Calculated properties

With DFT-HSE06, we obtain for Au on Ga's site in zinc-blende GaAs (space group F-43m) (net spin 2 μB at charge 0 and 1 μB at charge -1) (remark: the spin is unsure; from an extrapolated curve; such barriers missed their lab check, and real ones can be far lower) an E_b,n (classical, CC diagram, q = 0 before capture) of 1.44 eV and a ΔE_b for hole capture, q = -1 (classical, from potential energy curves along the configuration coordinate) of 0.21 eV.
With DFT-HSE06, we obtain for the N_{O}–Hᵢ pair in hexagonal La₂O₃ (charge -1, spin 1/2, on the O site with 6 La at a mean 2.73 Å, about C3v symmetry, nucleus: O with 4 La at 2.33 to 2.42 Å, 3.82 Å from the atom with the most spin, mean of 3 alike) (remark: this charge is never the stable one) a ¹⁷O A_iso of -0.84 MHz, a ¹⁷O anisotropic hfi parameter (A∥ − a)/2 of -2.45 MHz, a ¹⁷O C_Q of 0.79 MHz, a quadrupolar asymmetry parameter η_Q of 0.70, a net unpaired spin inside the atomic Voronoi polyhedron of 0.044 electrons and a l = 1 component of the spin population in the atom's PAW sphere of 0.009 electrons.
With r2SCAN on HSE06 geometries, we obtain for the Ga_{P} defect in cubic InP (space group F-43m, #216) (charge 0, spin 1, about C3v symmetry, nucleus: In with 1 Ga at 2.54 Å and 3 P at 2.57 Å, 2.54 Å from the atom with the most spin) (remark: the ground state is unsure) a net unpaired spin inside the atomic Voronoi polyhedron of 0.001 electrons.
Calculations on the Na_{Bi} defect in paraguanajuatite (Bi₂Se₃) (using elemental reference phases for the atomic chemical potentials) with DFT-HSE06 (remark: not checked against measurements) yield a defect formation energy at mid-gap of -0.58 eV, an equilibrium charge state for a mid-gap Fermi level of -2 e, an E_form at the VBM (q = +2) of 0.13 eV and an E_form at the VBM (q = -2) of 0.25 eV.
With PBEsol + harmonic transition-state theory on rescaled r2SCAN geometries and vibrations, we obtain for Cᵢ diffusion in WSi₂ (space group I4/mmm, #139) (along [001], the slowest diffusion direction) (remark: not checked against measurements; most of the impurity would be trapped at vacancies, so a measured diffusivity would be lower) a log₁₀[D(100 °C)/(m² s⁻¹)] of -19.8, a log₁₀[D(400 °C)/(m² s⁻¹)] of -13.8, a log₁₀[D(800 °C)/(m² s⁻¹)] of -11.2, an activation energy for diffusion from the Arrhenius slope at 400 °C of 0.99 eV and a log₁₀[D₀/(m² s⁻¹)] at 400 °C of -6.4.
Calculations on cyclo[CCHCH₂CHCHCHCHCH](ads) → cyclo[CCCH₂CHCHCHCHCH](ads) + H(ads) over Al/Cu-terminated θ-CuAl₂(101) with rev-vdW-DF2 (remark: this method missed its lab check) yield an E_TS − E_IS, with the adsorbed reactant as initial state of 1.13 eV.
With DFT-r2SCAN, we obtain for an O atom (bonded to 1 In and 3 Zn; 2.87 Å from the defect) at an O vacancy holding one H (charge +1; as H on metal; the missing O was bonded to 4 Zn; nearest metals Zn at 1.9 Å, Zn at 2.0 Å, Zn at 2.1 Å, Zn at 2.7 Å and Zn at 3.4 Å) in amorphous indium zinc oxide with an atomic In:Zn ratio of 1:3 (remark: such values missed their lab check; a learned potential made the glass; the sign means little, as η is near 1) an oxygen-17 quadrupolar coupling C_Q of 2.37 MHz and a η_Q of 0.93.
Calculations on an O atom (bonded to 1 In and 2 Zn at 1.84 to 2.05 Å) in amorphous mixed oxide of indium, gallium and zinc in the atomic proportions 1:3:6 (quenched, defect-free, sample ID 8) with DFT-r2SCAN (remark: such values missed their lab check; a learned potential made the glass) yield an oxygen-17 quadrupolar coupling C_Q of 5.14 MHz and a η_Q of 0.61.
Calculations on Ga-on-Hf substitutional defect near the amorphous HfO₂/amorphous InGaZn₄O₇ heterointerface (at a depth of 0.4 Å in amorphous HfO₂ from interface 2, 7-fold coordinated by O) with DFT-r2SCAN (remark: one site in one model; involves a charge at which the stack's own anions bond to each other; the same calculation in HSE06 missed its lab check) yield a U_eff = E(q+1) + E(q−1) − 2E(q) at q = 0 of -0.47 eV.
With transition-state theory on PBEsol, we obtain for a single Sb atom adsorbed at an A-type, square-microfaceted step of Hf(0001) (remark: the same calculation in r2SCAN+rVV10 missed its lab check on barriers) a downhill hop rate across the step edge, per path, 25 °C of 0.022 s⁻¹, a downhill hop rate across the step edge, per path, 100 °C of 13 s⁻¹, a downhill hop rate across the step edge, per path, 250 °C of 19000 s⁻¹ and a downhill hop rate across the step edge, per path, 400 °C of 1.1e+06 s⁻¹.
With r2SCAN+rVV10, we obtain for a single W adatom on Ru(0001) with Ge in a quarter of its top layer (remark: not checked against measurements; the slab's magnetism may be an artefact; the added element's arrangement is assumed) a hopping barrier along the easiest diffusion direction of 0.786 eV and an exchange diffusion barrier with a surface atom of 1.045 eV.
Calculations on an O atom (neighbours Zn at 1.89 Å (which has 4 O), Zn at 1.91 Å (5 O), In at 2.10 Å (6 O); 3.59 Å from the defect) at an O vacancy with one H 3.3 Å away (charge -1; as H on metal; the missing O was bonded to 3 In and 1 Zn; the metals nearest to the vacant site are In at 1.7 Å, In at 2.1 Å, In at 2.5 Å, In at 2.7 Å and Zn at 3.7 Å) in amorphous mixed oxide of indium, gallium and zinc in the atomic proportions 3:1:2 with HSE06 on r2SCAN geometries (remark: such values missed their lab check; a learned potential made the glass; it may ionize in a larger cell; metals trap two of the electrons, and in HSE06 such forms are almost never as stable as charge +1) yield an oxygen-17 quadrupolar coupling C_Q of 3.72 MHz and a η_Q of 0.55.